Calculated properties

According to PBEsol, the band of the bend of OH bonded to Ga (the higher in wavenumber of 2 such; one mode per cell) at the reacting site before the step O-H* + MoO2Cl2 → O-MoO2Cl* + HCl on a-InGaZnO4 (6.9 OH/nm²) (simulation cell of 1.2 nm²) (remark: such values missed their lab check in r2SCAN+rVV10; one small patch, and a learned potential made the glass) has a harmonic vibrational wavenumber ν̃ of 1018 1/cm. According to rev-vdW-DF2, the band of the O-H stretch of hydrogen-bonded OH bonded to Si (the lower in wavenumber of 2 such; one mode per cell) at the reacting site before the step O-H* + SiMe3(OMe) → O-SiMe2(OMe)* + CH4 on a-SiO2 (4.1 OH/nm²) (simulation cell of 1.5 nm²) (remark: such values missed their lab check in r2SCAN+rVV10; one small patch, and a learned potential made the glass) has a harmonic vibrational wavenumber ν̃ of 3372 1/cm. According to rev-vdW-DF2, the band of the bend of OH bonded to two Hf (the highest in wavenumber of 4 such; one mode per cell) at the reacting site after the step O-H* + O-Hf(OH)3* → (O)2Hf(OH)2* + H2O (earlier: HfCl4 binds at O-H and loses Cl as HCl, then H2O replaces the grafted group's Cl with OH, releasing HCl (three times)) on hydroxylated (-111) face of monoclinic-phase HfO2 with singly coordinated OH at 2.3 nm⁻² and bridging OH at 2.3 nm⁻² (simulation cell of 1.3 nm²) (remark: such values missed their lab check in r2SCAN+rVV10; the product may have lower forms) has a harmonic vibrational wavenumber ν̃ of 1064 1/cm. At the r²SCAN+rVV10 level, the band of the antisymmetric Ge-H stretch of GeH3 bonded to Ge (2 modes per cell) at the reacting site after the step Ge2H6(g) → GeH3* + GeH3* (at two bonded surface atoms (bare Ge and bare Ge)) on otherwise H-saturated Si(110) surface (simulation cell of 1.3 nm²) (remark: the product may have lower forms) shows a harmonic vibrational frequency (intensity-weighted average) of 2131 1/cm, an anharmonic frequency (Morse estimate) of 2054 1/cm and a harmonic wavenumber with deuterium substituted for hydrogen of 1520 1/cm. At the r²SCAN+rVV10 level, the band of the symmetric Mo-C stretch of CH2 bonded to three Mo (mixed with the rock of CH2 bonded to three Mo; 2 modes per cell) at the reacting site after the step Me* → CH2* + H* (earlier: Me is adsorbed alone) on pristine Mo(110) (simulation cell of 1.1 nm²) (remark: such values missed their lab check in r2SCAN+rVV10; the product may have lower forms) shows a harmonic vibrational frequency (intensity-weighted average) of 509 1/cm and a harmonic wavenumber with deuterium substituted for hydrogen of 424 1/cm. According to r²SCAN+rVV10, the band of the antisymmetric W-F stretch of F bonded to W (one mode per cell) at the reacting site after the step WF6 → WF5* + F* on Ru(0001) surface with a (2×2) overlayer of O in hcp hollows at 0.25 ML coverage (simulation cell of 1.0 nm²) (remark: such values missed their lab check in r2SCAN+rVV10; the product may have lower forms) has a harmonic vibrational wavenumber ν̃ of 708 1/cm.